| Compound | Space group | Case | Theory | Remark | Result | measured |
|---|---|---|---|---|---|---|
| Ba2ZrS2Te2 | I4/mmm | neutral helium interstitial defect (He_i), simulation box of 35 atoms | r2SCAN0 | - | calculated largest gap near EF 1.472 eV; calculated energy gap between occupied and unoccupied states 1.472 eV | - |
| AgNb3O8 | Cm | - | DD-r2SCANH | - | calculated largest gap near EF 3.744 eV; calculated energy gap between occupied and unoccupied states 3.744 eV | - |
| paratellurite (tellurium(IV) oxide) | - | hafnium-for-tellurium substitution (Hf_Te), 1/8 substitution | MS2 | - | calculated largest gap near EF 2.899 eV; calculated energy gap between occupied and unoccupied states 2.899 eV | undoped TeO2 (α, P41212): optical gap 3.75 eV |
| VNb4O12 | P1 | molybdenum-for-niobium substitution (Mo_Nb) (site 2 of 4), 1/8 substitution | PBEsol | doubtful | calculated largest gap near EF 1.781 eV | - |